DFT results

1. Nb3Cl7 (Cmce): DFT-r2SCAN electron m* (∥ c) 14 m0, conduction-band effective mass along b 14 m0, electron effective mass along [100] 36 m0
2. Y2NiTiO6 (R3): r2SCAN+U electron mass m* in the basal (ab) plane 6.7 m0, electron m* (∥ c) 8.1 m0
3. ZnC6H2O4N2·2H2O (P-1): r2SCAN+rVV10 effective electron mass at 18° to the [1−1−1] direction 1.2 m0, effective electron mass at 19° to the [111] direction 2.8 m0, effective electron mass at 19° to the [01−1] direction 3.2 m0
4. OsLiO2F2 (P21/c): DFT-r2SCAN electron m* (∥ c) 1.4 m0, conduction-band effective mass along b 6.5 m0
5. PbIBr (P3m1): r2SCAN+rVV10 electron mass m* in the basal (ab) plane 0.31 m0, electron m* (∥ c) 1.3 m0
6. C18H8F2S2 (P21/c): r2SCAN+rVV10 conduction-band effective mass along b 2.7 m0, effective electron mass at 16° to the [101] direction 4.3 m0, electron m* at 34° relative to the a axis 25 m0
7. ScCe2Rb3S6 (C2/m): r2SCAN+rVV10 effective electron mass at 11° to the [101] direction 0.87 m0, conduction-band effective mass along b 0.88 m0, effective electron mass at 5° to the [10−1] direction 1.0 m0
8. NbBaK5P4 (Cc): r2SCAN+rVV10 conduction-band effective mass along b 2.4 m0, effective electron mass at 17° to the ab-plane normal 3.0 m0, electron m* at 17° relative to the a axis 3.9 m0
9. MnP4O12 (C2/c): r2SCAN+U electron m* (∥ c) 1.9 m0, conduction-band effective mass along b 2.3 m0
10. Mo2CuSbO8 (C2/c): DFT-r2SCAN conduction-band effective mass at 3° from the c axis 1.1 m0, conduction-band effective mass along b 2.5 m0, me* at 3° from the (100) plane normal 17 m0
11. Np3Tl3NaS8 (R-3m): r2SCAN+rVV10 electron mass m* in the basal (ab) plane 4.1 m0, electron m* (∥ c) 22 m0
12. Np2MnCl8 (C2/m): r2SCAN+U+rVV10 conduction-band effective mass along b 13 m0
13. monoclinic Na3Sc2P3O12 (Cc): DFT-r2SCAN effective electron mass at 7° to the ab-plane normal 7.1 m0, conduction-band effective mass along b 11 m0, electron m* at 7° relative to the a axis 12 m0
14. SrHgF6 (R-3m): DFT-r2SCAN electron mass m* in the basal (ab) plane 7.4 m0, electron m* (∥ c) 3.9 m0
15. C10H14CdN8O2 (P-1): r2SCAN+rVV10 effective mass of electrons at an angle of 24° to the crystallographic b axis 2.5 m0, me* at 18° from the (100) plane normal 3.5 m0, effective electron mass at 19° to the [011] direction 6.2 m0
16. RhNaRb2H6 (P-3m1): DFT-r2SCAN electron mass m* in the basal (ab) plane 1.0 m0, electron m* (∥ c) 1.1 m0
17. TlGeRuO6 (P312): DFT-r2SCAN electron mass m* in the basal (ab) plane 2.6 m0, electron m* (∥ c) 2.5 m0
18. AcMoP2O8 (P-3): r2SCAN+U electron mass m* in the basal (ab) plane 7.0 m0, electron m* (∥ c) 11 m0
19. Mn3Ni2O8 (C2/m): r2SCAN+U effective electron mass at 3° to the ab-plane normal 1.2 m0, conduction-band effective mass along b 2.4 m0, electron m* at 3° relative to the a axis 2.5 m0
20. Cu5Li2Si4O14 (P-1): DFT-r2SCAN me* at 23° from the (100) plane normal 9.5 m0
21. AgUF6 (P42/mcm): r2SCAN+U electron mass m* in the basal (ab) plane 16 m0
22. InHgKCl6 (P-31c): r2SCAN+rVV10 electron mass m* in the basal (ab) plane 0.62 m0, electron m* (∥ c) 0.77 m0
23. GaSiTe3 (P-31m): r2SCAN+rVV10 electron mass m* in the basal (ab) plane 0.33 m0, electron m* (∥ c) 0.36 m0
24. SrTeS2 (C2/c): r2SCAN+rVV10 electron m* at 4° relative to the a axis 0.21 m0, conduction-band effective mass along b 0.25 m0, effective electron mass at 4° to the ab-plane normal 2.6 m0